* CuAsTe (Pmn2_1): DFT-HSE06 (remark: doubtful: it includes the strain energy of another functional's geometry) energy of formation 0.08 eV per atom
* BaSrSeTe (R3m): DFT-PBEsol (remark: without LO-TO splitting) top optical phonon 141 cm⁻¹